Relaxed structures from a DFT study of W on Hf's site next to Y on Hf's site in HfO2 (P21/c)

They can include metastable forms, forms that only their symmetry keeps from distorting, and reference structures, such as a clean host or a free molecule. Many lattices were held, and may come from another functional. Learned potentials proposed many of the starting structures, and made any amorphous part.

A supercell with the defect (46 Hf, 96 O, 1 W and 1 Y atoms, charge -1, net moment 2 μB), relaxed in HSE06:
144
Lattice="-4.2489 10.3633 -5.2169 4.2489 10.3633 5.2169 11.0918 -5.1816 -5.2374" pbc="T T T"
W 7.695 5.402 -8.916
O 6.078 6.513 -7.964
O 6.663 3.859 -7.755
O 6.644 9.032 -7.732
O 8.354 6.11 -7.167
O 8.461 0.834 -7.03
O 3.35 6.04 -7.023
O 8.478 11.242 -7.048
Hf 5.086 4.972 -6.768
Hf 5.075 10.153 -6.759
Hf 7.307 2.364 -6.307
Hf 2.185 7.558 -6.306
Hf 7.281 7.575 -6.329
O -1.18 8.611 -6.065
O 9.03 -1.744 -6.041
O 8.995 3.367 -6.004
O 3.912 3.456 -6.033
O 3.91 8.636 -6.036
O 9.023 8.645 -6.038
O 0.629 11.619 -5.352
O 10.845 11.632 -5.355
O 10.862 -3.959 -5.301
O 5.722 1.246 -5.34
O 10.854 1.238 -5.347
O 0.623 6.441 -5.331
O 5.734 6.444 -5.341
O 10.92 6.518 -5.276
O 5.736 11.626 -5.344
O 6.214 3.928 -5.125
O 1.107 9.118 -5.139
O 6.207 9.119 -5.115
O 8.073 6.87 -4.472
O 8.026 1.7 -4.405
O 2.927 6.912 -4.418
O -2.178 12.079 -4.424
O 2.94 12.085 -4.431
O 8.052 12.083 -4.432
Hf 9.756 2.8 -4.158
Hf 9.781 7.984 -4.156
Hf 9.778 13.187 -4.156
Hf 9.76 -2.382 -4.146
Hf 4.649 2.81 -4.148
Hf -0.482 8.014 -4.145
Hf 4.647 7.992 -4.144
Hf -0.473 13.166 -4.137
Hf 4.647 13.171 -4.144
Hf 6.861 0.206 -3.705
Hf 11.989 0.218 -3.717
Hf 1.748 5.408 -3.691
Hf 6.875 5.399 -3.712
Hf 11.997 5.398 -3.708
Hf 1.759 10.578 -3.703
Hf 6.877 10.586 -3.704
Hf 11.989 10.583 -3.711
Hf 6.868 15.758 -3.697
O -1.738 9.486 -3.54
O 8.584 -0.876 -3.423
O 3.477 4.321 -3.423
O 8.588 4.309 -3.425
O 3.495 9.51 -3.428
O 8.583 9.488 -3.426
O 3.474 14.674 -3.417
O 8.57 14.66 -3.416
O 0.273 11.771 -2.758
O 5.305 1.336 -2.735
O 10.418 1.328 -2.736
O 0.168 6.505 -2.721
O 5.307 6.518 -2.735
O 10.418 6.51 -2.72
O 5.31 11.702 -2.73
O 10.416 11.702 -2.744
O 5.3 16.88 -2.729
O 0.717 8.987 -2.574
O 5.784 -1.342 -2.517
O 0.678 3.842 -2.492
O 5.783 3.85 -2.509
O 10.891 3.849 -2.491
O 5.79 9.026 -2.505
O 10.895 9.02 -2.516
O 0.675 14.244 -2.486
O 5.778 14.211 -2.499
O 2.51 0.865 -1.82
O 7.604 0.861 -1.81
O 12.737 6.048 -1.819
O 2.496 6.057 -1.814
O 7.617 6.061 -1.833
O 2.511 11.229 -1.805
O 7.612 11.232 -1.816
O 2.5 16.41 -1.818
Hf 4.222 -0.218 -1.538
Hf -0.893 4.956 -1.525
Hf 4.21 4.967 -1.537
Hf 9.333 4.964 -1.539
Hf 4.221 10.148 -1.533
Hf 9.332 10.145 -1.546
Y -0.907 10.192 -1.527
Hf -0.894 15.335 -1.522
Hf 4.219 15.337 -1.528
Hf 1.338 2.354 -1.065
Hf 6.436 2.375 -1.093
Hf 11.552 2.376 -1.097
Hf 11.552 7.548 -1.098
Hf 1.308 7.571 -1.093
Hf 6.439 7.556 -1.095
Hf 6.443 12.743 -1.089
Hf 1.348 12.75 -1.08
Hf 1.33 17.924 -1.089
O 3.041 3.459 -0.815
O 8.153 3.466 -0.813
O 13.265 3.469 -0.815
O 3.047 8.64 -0.815
O 8.158 8.64 -0.818
O 3.06 13.832 -0.797
O 4.876 6.435 -0.125
O 9.977 6.433 -0.122
O 4.883 11.618 -0.114
O 0.238 3.912 0.118
O 5.349 3.924 0.105
O 10.461 3.926 0.109
O 5.355 9.106 0.103
O 10.466 9.101 0.091
O 0.244 14.314 0.115
O 5.363 14.293 0.11
O 0.247 19.463 0.087
O 0.285 9.063 0.173
O 2.082 6.886 0.789
O 7.181 6.901 0.79
O 12.278 6.902 0.789
O 2.124 12.062 0.804
O 7.179 12.092 0.798
O 2.073 17.243 0.787
Hf 3.783 7.986 1.071
Hf 8.898 7.985 1.067
Hf 3.801 13.17 1.092
Hf 6.001 5.394 1.522
Hf 6.011 10.577 1.52
O 2.613 4.315 1.808
O 2.623 9.483 1.816
O 7.733 9.502 1.779
O 2.612 14.664 1.808
O 4.441 6.527 2.489
O 4.446 11.695 2.517
O 4.933 9.031 2.709
Hf 3.366 10.136 3.696
